the gas-phase dissociative ionization e⁻ + HfCp2(OH) → HfCp(OH)⁺ + Cp + 2 e⁻ by PBE0-D3(BJ)//ωB97X-D3(BJ) (remark: not checked against measurements) -> thermochemical threshold energy at 0 K 10.31 eV
monoclinic HfO₂ [P2₁/c], Cr replacing Hf, spin magnetic moments of 2 and 1 μB in charge states +2 and +1, respectively by HISS (remark: the same atoms are lower as another defect; the host itself traps this carrier about as well; this method missed its lab check) -> transition level above valence band (+2/+1) 0.83 eV, transition level below conduction band (+2/+1) 5.75 eV
a-InGaZnO₄, O atom (bonded to 3 In and 1 Ga; 3.70 Å from the defect) at interstitial H (charge -1; as a hydroxyl; nearest metals Ga at 2.5 Å, Ga at 2.7 Å, In at 2.7 Å, Zn at 2.7 Å and Ga at 2.8 Å) by HSE06 on r2SCAN geometries (remark: such values missed their lab check; a learned potential made the glass; it may ionize in a larger cell; metals trap two of the electrons, and in HSE06 such forms are almost never as stable as charge +1; includes a lasting rearrangement of the glass) -> quadrupole coupling C_Q of ¹⁷O 2.78 MHz
AlCo [Pm-3m], freestanding 1.84-nm-thick (100)-oriented thin film, 13-atomic-layer slab with two Al-terminated surfaces by r2SCAN on rescaled PBEsol geometries (remark: this method missed its lab check on elements' work functions) -> work function 3.73 eV